Calculated properties

Compound, Case, Functional, Remark, Isotropic ¹³C hyperfine coupling a [MHz], Axial ¹³C hyperfine coupling b (A∥ = a + 2b) [MHz], Net spin on the atom (in its Voronoi cell) [electrons]
4H-silicon carbide, "(Ti_Si + O_i) complex, 4H polytype, charge -1, spin 1/2, on the quasi-cubic site of Si, about Cs symmetry, nucleus: C with 4 Si at 1.87 to 1.89 Å, 3.5 Å from the atom with the most spin, mean of 2 alike", DD-PBE0 on HSE06 geometries, this charge is never the stable one; sensitive to the k-mesh, 22.2, 0.72, 0.018